Computed values

gas-phase DI channel e⁻ + SbH2F → 2e⁻ + SbH2⁺ + F by r2SCAN-D4//ωB97X-D3(BJ) (remark: not checked against measurements) → 0 K thermochemical limit for the reaction 13.16 eV
gas-phase Ru(CO)4⁺ production via e⁻ + Ru(CO)4(PH3) → Ru(CO)4⁺ + PH3 + 2e⁻ by ωB97M-V//ωB97X-D3(BJ) (remark: not checked against measurements; far from the other functionals) → 0 K thermochemical limit for the reaction 8.34 eV
gas-phase dissociative ionization e⁻ + Si(iPr)4 → Si(iPr)3⁺ + iPr + 2 e⁻ by B2GP-PLYP-D3(BJ)//ωB97X-D3(BJ) (remark: not checked against measurements) → 0 K thermochemical limit for the reaction 9.29 eV
Br⁻ + Os channel in DEA to gaseous OsBr by ωB97M-V//ωB97X-D3(BJ) (remark: not checked against measurements; includes a large, rough spin-orbit shift) → 0 K thermochemical limit for the reaction -0.34 eV
gas-phase dissociative ionization e⁻ + GaCl2(Me-amd) → GaCl2⁺ + Me-amd + 2 e⁻, Me-amd: N,N'-dimethylacetamidinato by ωB97M-V//ωB97X-D3(BJ) (remark: not checked against measurements) → 0 K thermochemical limit for the reaction 12.23 eV
dissociative attachment of a free electron to BFI (gas phase, products BI⁻ and F) by ωB97M-V//ωB97X-D3(BJ) (remark: not checked against measurements) → 0 K thermochemical limit for the reaction 5.06 eV
dissociative electron attachment to gas-phase MoH2F yielding H⁻ and MoHF by r2SCAN-D4//ωB97X-D3(BJ) (remark: not checked against measurements) → 0 K thermochemical limit for the reaction 1.89 eV
process RuOCl2(g) + e⁻ → RuCl2(g) + O⁺(g) + 2e⁻ by B2GP-PLYP-D3(BJ)//ωB97X-D3(BJ) (remark: not checked against measurements; a ground state's spin is unsure) → 0 K thermochemical limit for the reaction 18.35 eV
the gas-phase ion-pair formation e⁻ + HfF4(SMe2) → HfF4⁻ + Me2S⁺ + e⁻ by B2GP-PLYP-D3(BJ)//ωB97X-D3(BJ) (remark: not checked against measurements) → 0 K thermochemical limit for the reaction 8.97 eV
the gas-phase dissociative electron attachment e⁻ + AsH2(OiPr) → AsH(OiPr)⁻ + H by CCSD(T)//ωB97X-D3(BJ) (remark: not checked against measurements) → 0 K thermochemical limit for the reaction 1.87 eV
gas-phase dissociative ionization e⁻ + Nb(NtBu)H2 → Nb(NtBu)H⁺ + H + 2 e⁻ by B2GP-PLYP-D3(BJ)//ωB97X-D3(BJ) (remark: not checked against measurements) → 0 K thermochemical limit for the reaction 9.41 eV
gas-phase dissociative electron attachment e⁻ + MoCp2(NH2)2 → MoCp(NH2)2 + Cp⁻ by r2SCAN-D4//ωB97X-D3(BJ) (remark: not checked against measurements; a ground state's spin is unsure) → 0 K thermochemical limit for the reaction 0.52 eV
gas-phase dissociative electron attachment e⁻ + GaH(NMe3) → Ga(NMe3) + H⁻ by PBE0-D3(BJ)//ωB97X-D3(BJ) (remark: not checked against measurements) → 0 K thermochemical limit for the reaction 2.16 eV
dissociative electron attachment to gas-phase C2F3Br yielding F⁻ and CF2CBr, parent molecule: bromotrifluoroethylene by ωB97M-V//ωB97X-D3(BJ) (remark: not checked against measurements) → 0 K thermochemical limit for the reaction 1.73 eV
electron-induced dipolar dissociation of gaseous As(SH)3 into As(SH)2⁺ and SH⁻ by CCSD(T)//ωB97X-D3(BJ) (remark: not checked against measurements) → 0 K thermochemical limit for the reaction 7.60 eV
gas-phase ion-pair formation e⁻ + InMe(NEtMe) → In(NEtMe)⁺ + CH3⁻ + e⁻ by B2GP-PLYP-D3(BJ)//ωB97X-D3(BJ) (remark: not checked against measurements) → 0 K thermochemical limit for the reaction 7.54 eV
the gas-phase dissociative electron attachment e⁻ + TaF4(NHMe) → TaF3(NHMe)⁻ + F by r2SCAN-D4//ωB97X-D3(BJ) (remark: not checked against measurements) → 0 K thermochemical limit for the reaction 5.14 eV
dissociative attachment of a free electron to CHClI2 (gas phase, products CClI2⁻ and H) by PBE0-D3(BJ)//ωB97X-D3(BJ) (remark: not checked against measurements) → 0 K thermochemical limit for the reaction 1.52 eV
gas-phase ion-pair formation e⁻ + YMeCl2 → YMeCl⁺ + Cl⁻ + e⁻ by B2GP-PLYP-D3(BJ)//ωB97X-D3(BJ) (remark: not checked against measurements) → 0 K thermochemical limit for the reaction 7.96 eV
O⁻ + NbF3⁺ ion-pair channel of gas-phase NbOF3 under electron impact by CCSD(T)//ωB97X-D3(BJ) (remark: not checked against measurements; some of this molecule's thresholds have a large triples correction) → 0 K thermochemical limit for the reaction 14.82 eV
gas-phase dissociative electron attachment e⁻ + SnMe(OH)2 → SnMe(OH)⁻ + OH by PBE0-D3(BJ)//ωB97X-D3(BJ) (remark: not checked against measurements) → 0 K thermochemical limit for the reaction 1.75 eV
gas-phase ion-pair formation e⁻ + GeMe2(NMe2) → GeMe(NMe2)⁺ + CH3⁻ + e⁻ by r2SCAN-D4//ωB97X-D3(BJ) (remark: not checked against measurements) → 0 K thermochemical limit for the reaction 9.26 eV
reaction ZrCl3(NSi2H6)(g) + e⁻ → ZrCl2(NSi2H6)⁻(g, rearranged) + Cl(g) by r2SCAN-D4//ωB97X-D3(BJ) (remark: not checked against measurements) → 0 K thermochemical limit for the reaction 3.81 eV
gas-phase dissociative ionization e⁻ + SnMe2(iPr) → SnMe2⁺ + iPr + 2 e⁻ by r2SCAN-D4//ωB97X-D3(BJ) (remark: not checked against measurements) → 0 K thermochemical limit for the reaction 8.80 eV
gas-phase dissociative ionization e⁻ + BBr3(thf) → BBr3 + THF⁺ + 2 e⁻, thf: tetrahydrofuran by r2SCAN-D4//ωB97X-D3(BJ) (remark: not checked against measurements) → 0 K thermochemical limit for the reaction 9.67 eV
reaction Al(OH)(g) + e⁻ → Al⁻(g) + OH(g) by r2SCAN-D4//ωB97X-D3(BJ) (remark: not checked against measurements) → 0 K thermochemical limit for the reaction 4.87 eV
gas-phase ion-pair formation e⁻ + RhCp(N2) → Rh(N2)⁺ + Cp⁻ + e⁻ by PBE0-D3(BJ)//ωB97X-D3(BJ) (remark: not checked against measurements; a ground state's spin is unsure) → 0 K thermochemical limit for the reaction 8.75 eV
capture of a free electron by vapor-phase FeBr(CO)4 with dissociation to FeBr(CO)3⁻ + CO by PBE0-D3(BJ)//ωB97X-D3(BJ) (remark: not checked against measurements; the double hybrid and the other functionals disagree) → 0 K thermochemical limit for the reaction -1.66 eV
dissociative attachment of a free electron to RuHF (gas phase, products RuH⁻ and F) by CCSD(T)//ωB97X-D3(BJ) (remark: not checked against measurements; a ground state's spin is unsure) → 0 K thermochemical limit for the reaction 3.76 eV
the gas-phase ion-pair formation e⁻ + TaCl2Br → TaClBr⁺ + Cl⁻ + e⁻ by PBE0-D3(BJ)//ωB97X-D3(BJ) (remark: not checked against measurements; a ground state's spin is unsure) → 0 K thermochemical limit for the reaction 8.87 eV
the gas-phase dissociative electron attachment e⁻ + GeHI3 → GeI3⁻ + H by ωB97M-V//ωB97X-D3(BJ) (remark: not checked against measurements) → 0 K thermochemical limit for the reaction -0.86 eV
gas-phase DI channel e⁻ + HN3 → 2e⁻ + NNN⁺ + H, parent molecule: hydrazoic acid by PBE0-D3(BJ)//ωB97X-D3(BJ) → 0 K thermochemical limit for the reaction 14.67 eV